DFT results

According to r2SCAN, with the LDA for the positron, unrelaxed, ScPd6Bi in P4/mmm (vacancy: Pd2) has a positron lifetime with Pd2 missing of 184 ps.